Compound; Case; Functional; Remark; Result
N2H4 adsorbed on (10-15)-oriented Ru precovered with ethylbenzene at 1.8 × 10¹⁴ molecules/cm²; 1.69 nm² cell, PhEt: ethylbenzene; rev-vdW-DF2; this method missed its lab check on clean surfaces; E_ads (negative if bound) -1.43 eV
CF4 on unpassivated, bare Ti(0001); coverage 0.84 per nm², intact; vdW-DF2; "the same calculation in r2SCAN+rVV10 missed its lab check; the program warned about an electronic state"; adsorption energy E_ads (negative = exothermic) -0.13 eV
atomic N adsorbed on diamond(111), with one H on each top C atom; coverage 1.14 per nm²; ωB97M-V//r2SCAN+rVV10; "not checked against measurements; at best metastable, as a reacted form is lower in r2SCAN+rVV10"; "adsorption energy E_ads (negative = exothermic) -0.08 eV; binding energy relative to ½ N2 (negative = more stable than ½ N2) 4.93 eV"
AlH3(ads) on Ni2Al3(10-11) with Al termination; -; optB88-vdW//rev-vdW-DF2; the same calculation in rev-vdW-DF2 missed its lab check; "E_ads (negative if bound) -2.32 eV; energy of formation from Al(s) and H2(g) -1.11 eV"
Ta(CH3)3Cl2 on N(CH3)2-covered, Si-terminated TaSi2(10-12) (N(CH3)2 coverage 3.9 nm⁻²); 1.53 nm² cell; r2SCAN+rVV10//rev-vdW-DF2; the same calculation in rev-vdW-DF2 missed its lab check on clean surfaces; E_ads (negative if bound) -0.56 eV
Cu(dmap)2 adsorbed on Al-terminated θ-CuAl2(001) precovered with 10.9 O per nm²; 1.83 nm² cell, dmap: 1-dimethylamino-2-propoxide; optB88-vdW//rev-vdW-DF2; "the same calculation in rev-vdW-DF2 missed its lab check on clean surfaces; the surface itself rearranges; the layer rearranges into a higher form than its reference, and a lower one may exist; an adsorbed state may be short-lived; it may split as it lands; the layer has a lower arrangement that the search missed"; E_ads (negative if bound) -4.43 eV
SiH3CH3 adsorbed on a silicon-terminated NiSi2(111) slab precovered with 9.5 chlorine atoms per nm²; 1.15 nm² cell; rev-vdW-DF2; "this method missed its lab check on clean surfaces; the surface itself rearranges"; "E_ads (negative if bound) -0.24 eV; adsorption energy penalty vs. the clean surface (positive = weaker binding) 0.04 eV"
adsorbed MoI4 on the Si-terminated tetragonal-phase MoSi2(112) slab with a preadsorbed N(CH3)2 coverage of 4.0 nm⁻²; 1.24 nm² cell; RPBE//rev-vdW-DF2; "the same calculation in rev-vdW-DF2 missed its lab check on clean surfaces; it may split as it lands"; E_ads (negative if bound) 0.59 eV
TaBr5 on CH3CH(CH2)CH3-covered, Al-terminated Al3Ta(110) (CH3CH(CH2)CH3 coverage 3.6 nm⁻²); 1.4 nm² cell; RPBE//rev-vdW-DF2; the same calculation in rev-vdW-DF2 missed its lab check on clean surfaces; E_ads (negative if bound) 1.15 eV
Si3H8 adsorbed on a silicon-terminated CoSi2(111) slab precovered with 9.0 chlorine atoms per nm²; 1.12 nm² cell; rev-vdW-DF2; "this method missed its lab check on clean surfaces; the surface itself rearranges; may include a further rebuilding of the surface"; "E_ads (negative if bound) -0.37 eV; adsorption energy penalty vs. the clean surface (positive = weaker binding) 0.15 eV"
SiHMe3 adsorbed on hydroxylated wurtzite ZnO(10-10), with 3.0 terminal OH, 3.0 bridging OH and 3.0 H2O per nm²; coverage 0.75 per nm², intact; rev-vdW-DF2//r2SCAN+rVV10; not checked against measurements; adsorption energy E_ads (negative = exothermic) -0.41 eV
Al(CH3)2Cl adsorbed on Al-terminated RuAl(100) precovered with 1.9 tmm per nm²; 1.07 nm² cell, tmm: trimethylenemethane; RPBE//rev-vdW-DF2; the same calculation in rev-vdW-DF2 missed its lab check on clean surfaces; "E_ads (negative if bound) -0.51 eV; adsorption energy penalty vs. the clean surface (positive = weaker binding) 0.37 eV"
Mo(CO)6 on the aminated (001) surface of monoclinic HfO2, carrying 3.8 bridging NH2 and 3.8 bridging OH groups per nm²; coverage 0.95 per nm², intact; RPBE-D3//r2SCAN+rVV10; "not checked against measurements; the surface is metastable, as it has a lower form"; adsorption energy E_ads (negative = exothermic) -0.54 eV
adsorbed NO on Ir(111) with preadsorbed CO at 7.8 per nm²; 1.03 nm² cell; rev-vdW-DF2; this method missed its lab check on clean surfaces; "E_ads (negative if bound) -1.84 eV; adsorption energy penalty vs. the clean surface (positive = weaker binding) 0.40 eV"
AlCl3 on CH3CH(CH3)O-covered, Al-terminated Al3Ti(110) (CH3CH(CH3)O coverage 3.6 nm⁻²); 1.4 nm² cell; RPBE//rev-vdW-DF2; "the same calculation in rev-vdW-DF2 missed its lab check on clean surfaces; the layer rearranges into a higher form than its reference, and a lower one may exist; an adsorbed state may be short-lived"; "E_ads (negative if bound) 0.10 eV; adsorption energy penalty vs. the clean surface (positive = weaker binding) 1.32 eV"
SiH2Cl2 adsorbed on bare GaP(110); coverage 0.80 per nm², intact; ωB97M-V//r2SCAN+rVV10; "the same calculation in r2SCAN+rVV10 missed its lab check; at best metastable, as a reacted form is lower in r2SCAN+rVV10"; adsorption energy E_ads (negative = exothermic) -0.66 eV
HCHO adsorbed on Rh(111) precovered with 1.3 hfac per nm²; 1.57 nm² cell, hfac: hexafluoroacetylacetonate; r2SCAN+rVV10//rev-vdW-DF2; "the same calculation in rev-vdW-DF2 missed its lab check on clean surfaces; the slab's lower magnetic state isn't used"; E_ads (negative if bound) -1.46 eV
HBr adsorbed on fluorinated α-Al2O3(1-102), with 8.2 terminal F and 8.2 bridging F per nm²; coverage 0.82 per nm², intact; RPBE-D3//r2SCAN+rVV10; "not checked against measurements; the surface is metastable, as it has a lower form"; adsorption energy E_ads (negative = exothermic) -0.19 eV
atomic Cl on Si-terminated IrSi(011) (b < a < c setting) with 7.6 Si per nm² preadsorbed; 1.57 nm² cell; optB88-vdW//rev-vdW-DF2; "the same calculation in rev-vdW-DF2 missed its lab check on clean surfaces; the surface itself rearranges"; "E_ads (negative if bound) -3.65 eV; adsorption energy penalty vs. the clean surface (positive = weaker binding) -0.05 eV"
H2 adsorbed on Si-terminated PtSi(011) (axes b < a < c) with 15.8 Si per nm² adsorbed beforehand; 1.58 nm² cell; RPBE//rev-vdW-DF2; "the same calculation in rev-vdW-DF2 missed its lab check on clean surfaces; the search may have missed a lower arrangement of the layer"; E_ads (negative if bound) 0.03 eV
SiMe3(NMe2) adsorbed on 4H-SiC(000-1), with one H on each top C atom; coverage 1.02 per nm², intact; RPBE-D3//r2SCAN+rVV10; not checked against measurements; adsorption energy E_ads (negative = exothermic) -0.59 eV
Si3H8 adsorbed on Si-terminated MnP-type RhSi(011) (axes b < a < c) precovered with 4.4 PF3 per nm²; 1.58 nm² cell; rev-vdW-DF2; "this method missed its lab check on clean surfaces; it may split as it lands"; E_ads (negative if bound) -0.39 eV
WO2Cl2/WSi2(112) adsorption system (tetragonal phase, Si-terminated, 14.5 Si/nm² preadsorbed); 1.24 nm² cell; RPBE//rev-vdW-DF2; "the same calculation in rev-vdW-DF2 missed its lab check on clean surfaces; the surface itself rearranges; the search may have missed a lower arrangement of the layer"; E_ads (negative if bound) -1.10 eV
CH3CH(CH3)OH adsorbed on Mo(110) precovered with 8.0 Cl per nm²; 1.12 nm² cell; r2SCAN+rVV10//rev-vdW-DF2; "the same calculation in rev-vdW-DF2 missed its lab check on clean surfaces; the layer rearranges into a higher form than its reference, and a lower one may exist"; "E_ads (negative if bound) -0.49 eV; adsorption energy penalty vs. the clean surface (positive = weaker binding) 0.71 eV"
Al(CH3)3 adsorbed on Al/Sc-terminated Al3Sc(111) precovered with 7.7 Br per nm²; 1.16 nm² cell; RPBE//rev-vdW-DF2; the same calculation in rev-vdW-DF2 missed its lab check on clean surfaces; E_ads (negative if bound) 0.21 eV
SiHCl3 adsorbed at Ni/Si-terminated NiSi(111) with 0.6 nm⁻² of pre-adsorbed iPr-dad; 1.54 nm² cell, iPr-dad: 1,4-diisopropyl-1,4-diazabutadiene; RPBE//rev-vdW-DF2; the same calculation in rev-vdW-DF2 missed its lab check on clean surfaces; E_ads (negative if bound) 0.16 eV
Si(OEt)4 adsorbed on bare β-Si3N4(0001); coverage 0.67 per nm², intact; RPBE-D3//r2SCAN+rVV10; "not checked against measurements; partly dissociated, with a bond stretched by over 18%; the surface is metastable, as it has a lower form"; adsorption energy E_ads (negative = exothermic) -4.53 eV
CH3 adsorbed on a silicon-terminated NbSi2(10-12) slab precovered with 16.3 fluorine atoms per nm²; 1.53 nm² cell; r2SCAN+rVV10//rev-vdW-DF2; "the same calculation in rev-vdW-DF2 missed its lab check on clean surfaces; the surface itself rearranges; the layer rearranges into a higher form than its reference, and a lower one may exist; the layer has a lower arrangement that the search missed; may include a further rebuilding of the surface"; "E_ads (negative if bound) -2.22 eV; adsorption energy penalty vs. the clean surface (positive = weaker binding) 0.30 eV"
MoOCl4 adsorbed on Si-terminated Mo3Si(110) precovered with 8.9 Si per nm²; 1.35 nm² cell; r2SCAN+rVV10//rev-vdW-DF2; "the same calculation in rev-vdW-DF2 missed its lab check on clean surfaces; an adsorbed state may be short-lived; it may split as it lands"; E_ads (negative if bound) -2.85 eV
acetylacetone (enol) adsorbed on fluorinated bixbyite Y2O3(111), with 9.3 F per nm²; coverage 0.52 per nm², intact; HSE06-D3//r2SCAN+rVV10; "not checked against measurements; one of several forms of this termination; at best metastable, as a reacted form is lower in r2SCAN+rVV10"; adsorption energy E_ads (negative = exothermic) -1.37 eV
CH3 adsorption on CoSi(100) terminated by both Co and Si, bearing 1.9 preadsorbed ethylcyclopentadienyl ligands per nm²; 1.56 nm² cell; optB88-vdW//rev-vdW-DF2; the same calculation in rev-vdW-DF2 missed its lab check on clean surfaces; E_ads (negative if bound) -2.21 eV
GaMe3 adsorbed on Ge(111), with one H on each top Ge atom; coverage 0.80 per nm², intact; RPBE-D3//r2SCAN+rVV10; not checked against measurements; adsorption energy E_ads (negative = exothermic) -0.39 eV